Calculated properties

* zinc metasilicate (ZnSiO3) [Cm]: PBE+D3(BJ) formation energy -2.0 eV/atom [observed: ZnSiO3 (phase not stated): formation enthalpy = -1260 kJ/mol, or -2.612 eV/atom (298 K)]